Calculated properties

Crystal  Symmetry  Theory  Calculated energy gap [eV]
Ni$_{12}$AlP$_3$  P4/mmm  MS-PBEl  0.00